HSE predicts that the (110) surface plane of RuRh2Pd [P4/mmm] (3.8 Å film) has a calculated band gap of 0.00 eV. r²SCAN predicts that Ba3MoO6 [R-3] has an incompressibility of 87 GPa. r2SCAN+rVV10 predicts that a two-dimensional (2D) nanosheet of silicon monotelluride [R-3m] (2 layers) has a cleavage energy of 0.31 J/m2. r²SCAN predicts that the (100) surface plane of strontium zinc oxide [Pnma] (11.6 Å film) (remark: doubtful: the cells may differ in a second way, such as a distortion that only some of them made, so their differences needn't come from the stated change) has a surface energy σ of 1.28 J/m2. DD-RSH-CAM gives Mg2MnI3Br3 [P1] a net magnetization of 0.56 μB/atom. PET-OMat-S (machine-learned potential) gives the (100) surface of MgNiSi [P4/nmm] (5.8 Å film) a surface energy σ of 1.15 J/m2. HSE gives a neutral missing sulfur atom (site 1 of 3) in a sheet of Hf2PtS3Se3 (27-atom cell) an EA of 5.43 eV. r²SCAN predicts that iridium-site manganese (4-fold site) in La2AgIr3Ge4 [C222] (1 in 9) has a substitution energy of 0.20 eV. r2SCAN+rVV10 gives a neutral missing oxygen atom in Fr2MoOCl5 [I4mm] (36-atom cell) a net spin magnetisation per cell of 6 Bohr magnetons and a maximum atom-resolved spin moment of 2.126 Bohr magnetons. r²SCAN predicts that copper-site nickel (site 3 of 4) in Rh2PdCu9 [P4/mmm] (1 in 36) has a density of electronic states g(E) within roughly 0.4 eV on either side of the Fermi level of 0.719 states/eV per atom. SCAN+rVV10 gives tantalum-site rhodium in wolframite-type gallium tantalate (1 in 4) a net spin magnetisation per cell of 2 Bohr magnetons and a maximum atom-resolved spin moment of 0.915 Bohr magnetons. optPBE-vdW predicts that the (010) surface plane of Y6RhZn5 [Cmmm] (7.4 Å film) has an E_vac − EF of 3.67 eV. r2SCAN+rVV10 gives the (100) surface of alpha-Sr2VO4 [I4/mmm] (5.7 Å film) an E_vac − EF of 2.40 eV. rVV10 gives FeCoNi5Pt [Immm] (remark: doubtful: it includes the strain energy of another functional's geometry) an enthalpy of formation of -0.03 eV atom⁻¹. PET-OMat-S (machine-learned potential) predicts that a neutral missing silver atom in AgCrTiS4 [I2_12_12_1] (28-atom cell, from the pure elements) has a defect formation enthalpy ΔHf of 0.52 eV. BLYP gives a neutral missing yttrium atom (site 2 of 2) in Y2In3Al3N8 [P-4] (32-atom cell, from the pure elements) (remark: doubtful: it includes the strain energy of another functional's geometry) a defect formation enthalpy ΔHf of 7.84 eV. r²SCAN gives the (10-10) surface plane of trititanium aluminide [P6_3/mmc] (4.9 Å film) a mean NN distance of 2.638 Å, a geometric slab thickness excluding atomic radii of 3.159 Å and a minimum nearest-neighbour distance of 2.566 Å. HSE gives Mg4ZnSn3 [P4/mmm] a calculated band gap of 0.00 eV. HISS gives a neutral missing oxygen atom (6-fold site) in Mg6AlO8 [Fm-3m] (60-atom cell) a density of electronic states g(E) within roughly 0.4 eV on either side of the Fermi level of 0.397 states/eV per atom. GGA-PBEsol predicts that uranium-site lutetium in UPt2Si2 [Fmmm] (1 in 6) (remark: doubtful: the moment doesn't fit the electron count, so bands are partly filled on this k-mesh) has a net spin magnetisation per cell of 2.702 Bohr magnetons and a maximum atom-resolved spin moment of 1.969 Bohr magnetons. DFT-LDA predicts that Ag3Cu4 [I4mm] has a density of electronic states g(E) within roughly 0.4 eV on either side of the Fermi level of 0.293 states/eV per atom. HSE03 predicts that PtPd9Bi2 [P4/mmm] has a density of electronic states g(E) within roughly 0.4 eV on either side of the Fermi level of 0.614 states/eV per atom. GGA-PBEsol gives YMn3Ga4O12 [Im-3] (remark: not the ground state) a direction-averaged hole mass mh (harmonic mean) of 2.623 m_e, a shear modulus (VRH average) of 98.86 GPa, a Hill Young's modulus EH of 256.7 GPa, an elastic stiffness constant C11 of 335.3 GPa, an elastic stiffness constant C12 of 150.8 GPa and an elastic stiffness constant C44 of 103.5 GPa. DFT-LDA gives fluorite-type PtSn2 [Fm-3m] (remark: doubtful: it includes the strain energy of another functional's geometry) an enthalpy of formation of -0.50 eV atom⁻¹.